crystal  system  theory  remark  result
one Zr atom on suspended graphene with a hexa-vacancy comprising one hexagonal ring  at the site where it adsorbs  r2SCAN+rVV10  -  Zr Bader charge 2.10 e; atomic moment of zirconium by Hirshfeld analysis 0.00 Bohr magnetons; net spin magnetization 0 Bohr magnetons; r_min(Zr–C) 2.27 Å
hydroxylated monoclinic HfO2(-111) surface (2.3 terminal OH/nm², 2.3 bridging OH/nm²)  Cl atom (bonded to Hf of the surface; accepting an H bond from O) of reacted Si2Cl6 (split into Cl5Si2 (on Hf and O) and Cl (on Hf)), at a coverage of 0.76/nm²  PBEsol ΔSCF on r2SCAN+rVV10 geometries  its lab check passed, but had no case like this; other products may be lower  Cl 2p3/2 XPS binding energy referred to the vacuum level of the surface before adsorption and calibrated to a single measured peak 202.81 eV
pair of neutral N and Ar atoms in vacuum  for the lowest-energy unrestricted determinant found  scalar-relativistic r2SCAN  -  ⟨S²⟩ at 0.1 Å 0.75; ⟨S²⟩ at 0.125 Å 0.75; ⟨S²⟩ at 0.15 Å 0.75; ⟨S²⟩ at 0.2 Å 0.75; ⟨S²⟩ at 0.25 Å 0.75; ⟨S²⟩ at 0.3 Å 0.75
pair of neutral Sc and Nb atoms in vacuum  lowest state found, referenced to the free atoms  scalar-relativistic Hartree-Fock  not checked against measurements  potential energy of interaction with the atoms 2 Å apart 2.765 eV